DFT results

Task: estimate the r2SCAN result for P on In's site next to Si on In's site in zinc-blende InP (F-43m) (in its lowest form at each charge) (remark: the pair may not be bound).
Answer: lowest diagonal component of the elastic dipole tensor in its principal axes, for charge state +3 and a Fermi level at the valence band edge (positive if it swells the crystal) -11.0 eV, median eigenvalue of Pij for q = +3 and EF = Ev (positive = lattice expansion) -10.4 eV and most positive principal value of the elastic dipole tensor for charge state +3, Fermi level pinned at the VBM (positive for an expansive defect) -9.5 eV

Q: What does HSE06 + one-dimensional multiphonon theory give for Sb on Y's site in cubic Y2O3 (Ia-3) (on the Y site with 6 O neighbours at a mean 2.28 Å, net spin 1 μB at charge -1 and 0 μB at charge -2) (remark: one charge is never the lowest (negative U); such values missed their lab check badly, and real capture can be far faster)?
A: The direct multiphonon-emission cross section for conduction-band electron capture at 300 K, q = -1 is 1.6e-17 cm², the direct multiphonon-emission cross section for conduction-band electron capture at 150 K, q = -1 is 4.5e-18 cm², the direct multiphonon-emission cross section for conduction-band electron capture at 450 K, q = -1 is 2.7e-17 cm², the Cn (300 K, direct multiphonon capture, defect charge q = -1 before capture) is 2.6e-10 cm³/s and the activation energy of the electron capture cross-section near 300 K, charge state -1 is 0.04 eV.

Q: What does r2SCAN give for RuSi (Pm-3m) (under a constant hydrostatic pressure of 8 GPa, in shear on (110) along [001], other stresses relaxed, stress and strain counted from the hydrostatic state) (remark: past the first instability in r2SCAN)?
A: The Ru-Si bond length (most elongated bond of this type) under a shear strain of 35% is 3.133 angstrom.

Task: estimate the r2SCAN on HSE06 geometries result for the Ge–Si complex (Ge_La–Si_La) in hexagonal lanthanum oxide (charge -1, spin 1/2, about C1 symmetry, nucleus: La with 7 O at 2.39 to 2.88 Å, 3.48 Å from the atom with the most spin) (remark: this charge is never the stable one).
Answer: ∫(ρ↑ − ρ↓) dV over the atom's Voronoi cell 0.081 electrons

Task: estimate the ωB97M-V/SMD//B3LYP-D4 result for Si(NH2)2(OH)-NHSiH3 + H3O⁺ (aq), TS3 of acid hydrolysis of Si-N, silicon nitride cluster model (1 further explicit water, etchant at 1 mol/L, associative path; at this point: 2 H transfers).
Answer: Wiberg bond index (WBI) for the Si-N bond to the departing group 0.53, IAO partial charge of the central Si 1.82 e and partial charge on the leaving nitrogen from intrinsic atomic orbital analysis -1.00 e

Q: What does ωB97X-D3(BJ) give for the reactant complex of the gas-phase reaction MoH2Cp2 + SiF(OSiH3)3 → MoH2CpF + Si(OSiH3)3(cyclo[CHCHCHCHCH]) (singlet; second reactant: a molecular model of a fluoride; surface modeled: silica)?
A: The S_rel (298 K, 1 bar, separated reactants as zero) is -180.5 J/(mol K) and the total Hirshfeld charge of the reactant 1 fragment is 0.07 e.

Q: What does r2SCAN+rVV10 give for a Si dangling bond back-bonded to three O atoms near the interface of SiO2 on Si0.5Ge0.5(001) strained to Si (3.6 Å into the amorphous SiO2 from interface 2, total charge 0, reaction: Si-H + NH3 → Si-NH2 + H2) (remark: one path at one site in one model; the products have a lower arrangement; not checked against measurements)?
A: The product-state energy referenced to the isolated neutral passivated defect and gaseous NH3 is -0.53 eV.

Task: estimate the r2SCAN+rVV10 result for one Ar atom in non-crystalline MgAl2O4 (static structure, most stable location in one simulation box, center-to-nearest-atom distance in undisturbed glass: 2.15 Å, shortest contact: Ar···O 2.59 Å) (remark: a learned potential made the glass; bonds of the glass change).
Answer: rigid-host harmonic ω_max of the guest 260 cm^-1, 2nd highest guest harmonic frequency in the frozen-host approximation 230 cm^-1 and 3rd highest harmonic frequency from the guest-only partial Hessian 130 cm^-1